Calculated properties

DFT-r2SCAN run on cubic Dy2O3, substitutional Zn on the Dy site, on the 8a site with 6 O neighbours at a mean 2.28 Å (remark: this charge state isn't settled) finished: Q_Bader(Zn), q = +1 = 1.44 e, Q_Bader(Zn), q = -1 = 1.34 e, Q_Bader(Zn), q = -3 = 0.14 e
HSE06 on r²SCAN geometries run on amorphous Ga-Zn oxide (Ga:Zn = 2:1), O atom (bonded to 1 Ga and 2 Zn; 3.51 Å from the defect) at interstitial H (charge -1; as H on metal; nearest metals Ga at 1.6 Å, Zn at 2.5 Å, Zn at 3.0 Å, Zn at 3.1 Å and Zn at 3.2 Å) (remark: such values missed their lab check; a learned potential made the glass; usually not the lowest form at this charge) finished: ¹⁷O NMR quadrupolar coupling parameter C_Q = 3.80 MHz
r²SCAN+rVV10 run on polar orthorhombic (Pca21) HfO2 with Lu on 6.25% of the cation sites and compensating vacancies on 1.56% of the O sites, (111) film at +2% biaxial strain, one quasi-random Hf30Lu2O63 cell, uniform polarization reversal with oxygen crossing the cation planes, through Pbcm (remark: this method missed its lab check; real films switch at far lower fields) finished: Ec (intrinsic, max. path slope, forward) = 20.4 MV/cm, Ec,int from the path's maximum slope, backward direction = 19.2 MV/cm
r²SCAN+rVV10 run on freestanding (001)-oriented monoclinic ZrO2 (P21/c) thin film with a thickness of 6 cation layers, 2×1 cell, bare, doped with 1 Nb for Zr and 1 N for O per 54 Å² cell, dopants in the outermost cation layer (remark: not checked against measurements) finished: average ECN of Nb = 4.3, average Nb–ligand distance in the first coordination shell = 1.930 Å, ⟨q_Bader⟩ of Nb = 2.68 e, mean number of cations bound to N = 4, average N–ligand distance in the first coordination shell = 2.190 Å, ⟨q_Bader⟩ of N = -1.64 e
DFT-r2SCAN run on wurtzite Al0.75Sc0.25N with Ca on 8.33% of the cation sites and Ti on 8.33% of the cation sites, stress-free, one quasi-random Al28Sc12Ti4Ca4N48 cell, uniform polarization reversal through the layered hexagonal structure (remark: not checked against measurements) finished: barrier height for polarization switching = 96.2 meV per formula unit, ΔE between final and initial polarization states, E_final − E_initial, with dopants kept on their original sites = 18.7 meV per formula unit, spontaneous polarization Ps (half the switched charge along c) = 107.3 μC cm⁻²
r²SCAN+rVV10//rev-vdW-DF2 run on CH3CH(CH3)NCHCHNC(CH2)CH3* dissociation to CH3CH(CH3)NCH* and CH3C(CH2)NCH* on the mixed Ni/Si termination of NiSi(010) (b < a < c setting) (remark: the same calculation in rev-vdW-DF2 missed its lab check; the saddle has no imaginary mode on a rigid slab) finished: activation barrier relative to the adsorbed reactant = 1.47 eV, apparent activation energy relative to the gas-phase reactant = -3.27 eV
DFT-PBEsol run on a single N adatom on Ir(110) finished: shortest adatom–Ir bond length at the global-minimum site = 1.83 Å, adsorption height at the most stable site, measured from the clean surface's topmost atom = 1.27 Å, Bader charge q in the most favorable site = -0.67 e, absolute value of the Hirshfeld-projected spin moment on the adatom, most stable site = 0.00 Bohr magnetons
r²SCAN+rVV10 run on Fe_5 cluster adsorbed on Mo(110), lowest flat-lying form finished: r_min(Fe-Fe) within the cluster = 2.45 Å, d_min(Mo_surf) = 2.41 Å, sum of the Bader charges of the cluster atoms = -0.23 e, Hirshfeld-partitioned net spin moment on the supported cluster = 15.3 Bohr magnetons, binding energy of the cluster to the surface, relative to the free cluster in the same frozen geometry (positive if bound) = 14.75 eV
DFT-PBEsol run on monoclinic ZrO2 (P21/c) alloyed with Ca and Mo at 6.25% and 6.25% of the metal sites, respectively, stress-free, one quasi-random Zr28Ca2Mo2O64 cell (remark: not checked against measurements) finished: mean electronic dielectric constant = 5.51
ωB97M-V//ωB97X-D3(BJ) run on gas-phase dissociative electron attachment e⁻ + SeCl(NHtBu) → SeCl + NHtBu⁻ (remark: not checked against measurements) finished: 0 K thermochemical threshold energy = 1.77 eV
r²SCAN+rVV10//rev-vdW-DF2 run on SiH3Cl* → SiH3* + Cl* step on NbSi2(10-12) with Si termination and 9.1 Cl per nm² preadsorbed, 1.53 nm² cell (remark: the same calculation in rev-vdW-DF2 missed its lab check on clean surfaces' barriers; the surface itself rearranges; the layer rearranges into a lower form than its reference; an adsorbed state may be short-lived; the layer has a lower arrangement that the search missed; the barrier may be too high, as the path starts above the reactants' lowest state; counts from the reactant's rearranged layer; the top may be too high, as its layer is in a higher form than the reactant's; the search may have missed a lower arrangement of the layer; may include a further rebuilding of the surface) finished: activation barrier relative to the adsorbed reactant = 2.91 eV
HSE06 on r²SCAN geometries run on amorphous In-Ga-Zn-O (In:Ga:Zn = 3:2:1), In atom (bonded to 6 O at 2.06 to 2.41 Å), defect-free, quenched sample 8 (remark: such values missed their lab check, which had only other elements; a learned potential made the glass) finished: quadrupole coupling constant C_Q of ¹¹⁵In = -264 MHz
DFT-r2SCAN run on non-crystalline In-Zn oxide of metal composition In:Zn = 1:2, O atom (bonded to 1 In and 3 Zn; 3.45 Å from the defect) at interstitial H (charge -1; as a hydroxyl; nearest metals Zn at 2.4 Å, Zn at 2.4 Å, Zn at 2.4 Å, Zn at 2.4 Å and In at 2.5 Å) (remark: not checked against measurements; a learned potential made the glass; it may ionize in a larger cell; metals trap two of the electrons, and in HSE06 such forms are almost never as stable as charge +1; without the cell's charged background, about 0.2 eV higher per unit of positive charge; with the core hole its sign may differ) finished: initial-state O 1s core-level binding energy shift relative to the O average in the defect-free film = -0.45 eV, O 1s binding energy shift without final-state effects, relative to the same atom in the absence of the defect = -0.40 eV
RPBE//r²SCAN+rVV10 run on ScF3(100) at its fivefold site, ligand transfer F* + SiCl(CH3)3 → Cl* + SiF(CH3)3, which hands Cl to a top Sc atom (originally bonded to 5 F), 1.62 nm² cell (remark: r2SCAN+rVV10 missed its lab check on barriers; a more strongly bound state lies off this path) finished: maximum energy climb along the path through desorption, from any state to a later one = 1.24 eV
HSE06 on r²SCAN+rVV10 geometries run on layered hexagonal phase of Al0.75Sc0.25N with zirconium on 6.25% of the cation sites and a compensating cation-vacancy concentration of 2.08% of those sites, constrained to stay flat, clamped to the wurtzite phase's (0001) plane at -2% biaxial strain, one quasi-random Al32Sc12Zr3N48 cell (remark: not checked against measurements) finished: VBM relative to the wurtzite film's VBM (anion-aligned) = 0.54 eV, lowest unoccupied level with respect to that of the wurtzite film, using the anions for alignment = -0.25 eV
PBEsol ΔSCF on r²SCAN+rVV10 geometries run on pristine aluminum (111) substrate, Si atom (in Cl3Si; bonded to 3 Cl, and to Al of the surface) of the adsorbed product of the step SiCl4 → SiCl3* + Cl*, coverage 0.91 per nm² (remark: not checked against measurements; the product may have lower forms) finished: XPS chemical shift of Si 2p3/2 vs. Si bonded to 4 Cl in SiCl4(g) (adsorbate-free surface work function added) = -4.37 eV
HSE06 ΔSCF on r²SCAN+rVV10 geometries run on bare (101) surface of anatase TiO2, Cl atom (bonded to Si, and to Ti of the surface) of intact adsorbed SiMe3Cl, coverage 0.86 per nm² (remark: its lab check passed, but had no case like this; at best metastable, as a reacted form is lower) finished: BE(Cl 2p3/2) relative to E_vac of the surface prior to adsorption (single-line experimental calibration) = 205.20 eV
LC-ωPBE-D3(BJ)/SMD//B3LYP-D4 run on aqueous oxidation of the Si-Si bond of SiH(OH)-SiH2 in the ring SiH(OH)(SiH2)5 (a cluster model of amorphous silicon) by H2O2, 3 further explicit waters, etchant at 1 mol/L, multistep oxidation (remark: this method missed its lab check; the change with temperature is unreliable) finished: log10 of the Eyring rate constant per bond (s⁻¹) at 80 °C and 1 M etchant = -4.5
r²SCAN+rVV10 run on pristine tungsten (110) substrate, F atom (bonded to 2 W of the surface; one of 2 alike) of reacted CF3 (split into CF (on W) and 2 × F (on W)), coverage 0.88 per nm² (remark: other products may be lower) finished: closest F–W contact distance to the surface = 2.10 Å, longest F–W bond length to the surface = 2.12 Å, Δz above the uppermost heavy atom of the adsorbate-free surface = 1.6 Å
a collision-limit estimate on CCSD(T)//PBE0-D3(BJ) with Lindemann falloff run on gas-phase reaction Nb(CH3)3Cl2 → Nb(CH3)3Cl + Cl (remark: not checked against measurements) finished: log k upper limit (base 10, k in s⁻¹) at 300 °C and 100 Pa N2 = -16.1
G0W0@ωB97X-D3(BJ)//ωB97X-D3(BJ) run on gaseous CoCp(CO)(OH2), name: aqua(carbonyl)(cyclopentadienyl)cobalt (remark: not checked against measurements; a ground state's spin is unsure) finished: electron binding energy of occupied level 25, numbered downward from the highest with degenerate levels taken together = 19.8 eV, electron binding energy of occupied level 26, numbered downward from the highest with degenerate levels taken together = 22.0 eV, electron binding energy of occupied level 27, numbered downward from the highest with degenerate levels taken together = 26.4 eV, electron binding energy of occupied level 28, numbered downward from the highest with degenerate levels taken together = 33.4 eV, electron binding energy of occupied level 29, numbered downward from the highest with degenerate levels taken together = 34.2 eV
rev-vdW-DF2//r²SCAN+rVV10 run on CoCp2 adsorbed on AlN(0001), with NH2 on three in four of the top Al atoms and NH3 on the rest, coverage 1.00 per nm², intact (remark: not checked against measurements; the slab has an unscreened polarization field) finished: Ead (negative values indicate attraction to the surface) = -0.45 eV
LAK on r²SCAN geometries run on anatase TiO2:W (I41/amd) with W_Ti on 3.12% of Ti sites, 9.1×10²⁰ cm⁻³, periodic array of neutral dopants, at the undoped r2SCAN lattice, no spin-orbit coupling (remark: the same calculation in HSE06 missed its lab check) finished: electron optical mass parallel to c for the rigid-band host at equal carrier concentration = 13.5 m₀, in-plane (⊥ c) electron optical mass for the rigid-band host at equal carrier concentration = 0.782 m₀
DFT-HSE06 run on N on O's site in amorphous Ga-Zn oxide (Ga:Zn = 1:1), at an O site originally bonded to Ga at 1.85 Å, Ga at 1.89 Å, Zn at 1.97 Å (remark: a learned potential made the glass; not checked against measurements, and a related check on crystals missed; a single hole may be bound too weakly; one site in one model; includes a lasting rearrangement of the glass) finished: effective U of the defect = 0.08 eV
PBEsol on r²SCAN geometries run on MoC (P-6m2, No. 187), substitutional Ge on the Mo site, rich limits set by the pure elements or spontaneous vacancies, ignoring other compounds (remark: not checked against measurements) finished: Ge impurity formation energy in the Mo-rich limit, referenced to bulk Ge = 4.95 eV, Ge impurity formation energy in the C-rich limit, referenced to bulk Ge = 4.50 eV
HSE06 (partly with r²SCAN force constants) + T-matrix and Boltzmann transport run on α-Ga2O3 (R-3c, No. 167), Mg interstitial, charge +2, no free-carrier scattering, averaged over directions (remark: the same calculation in r2SCAN missed its lab check on dopants that give free carriers; the defect's scattering is probably a little low) finished: number density of defects degrading the 300 K lattice thermal conductivity by 10% = 4.6e+19 per cm³, number density of defects degrading the 300 K lattice thermal conductivity by 50% = 8.3e+20 per cm³
DFT-PBEsol run on 4H-SiC, substitutional Zn on the Si site, 4H polytype, hexagonal (h) Si site, charge -1, 1 unpaired electron (remark: its small supercell probably lowers the symmetry; rough, as its electronic state depends on the k-points; sensitive to a small gap between the defect's levels) finished: k_stretch(Zn–C) for the nearest C = 7.4 eV/Å², k_stretch(Zn–C) for the 2nd closest C atom to Zn = 5.4 eV/Å², k_stretch(Zn–C) for the 3rd–4th nearest C = 4.1 eV/Å²
HSE06-D3(BJ)//r²SCAN+rVV10 run on fluorinated (-111)-oriented slab of monoclinic ZrO2 with 18.0 × 10¹⁴ fluorine atoms per cm², reaction Zr(HCOO)3* + F* → Zr vacancy + ZrF(HCOO)3(g) at a top Zr atom (originally bonded to 6 F; already out on the surface, 6.4 Å from its lattice site), in a rebuilt form of the surface, 1.33 nm² cell (remark: not checked against measurements; includes a rearrangement of the surface; the surface has many rebuilt forms, and lower ones may exist; the surface is metastable, as it has a lower form) finished: energy required for desorption of the etch product = 3.71 eV
r²SCAN-D4//ωB97X-D3(BJ) run on the gas-phase ion-pair formation e⁻ + Pt(vtms)(CO)2 → Pt(vtms)(CO)⁻ + CO⁺ + e⁻, vtms: vinyltrimethylsilane (remark: not checked against measurements) finished: 0 K thermochemical threshold energy = 14.33 eV
HSE06 on r²SCAN geometries run on amorphous In-Ga-Zn-O (In:Ga:Zn = 1:1:2), Zn atom (bonded to 4 O; 2.76 Å from the defect) at an O vacancy (charge +2; the missing O was bonded to 2 In and 2 Zn; nearest metals Zn at 2.3 Å, In at 2.3 Å, In at 2.3 Å, Zn at 2.8 Å and Zn at 3.2 Å) (remark: such values missed their lab check; a learned potential made the glass) finished: nuclear quadrupole coupling constant C_Q of ⁶⁷Zn = 35.3 MHz
DFT-HSE06 run on hexagonal CdS, Pt interstitial (remark: a lower state may be missing; a charge may not be stable; this method missed its lab check on levels) finished: free-to-bound emission linewidth at room temperature (electron capture in charge state +1) = 0.35 eV
rev-vdW-DF2 run on bare Ta(110), ordered monolayer of the carboxylic acid C3H6O2 (R-COOH → RCOO* + ½ H2, R = ethyl), 4.35 molecules per nm², 1 per cell (remark: a carboxylate has bent over, and binds through its carbon too) finished: average number of bonds anchoring the adsorbate to the surface = 9 per molecule, average O–Ta bond length (molecule–surface) = 2.32 Å, average C–Ta bond length (molecule–surface) = 2.51 Å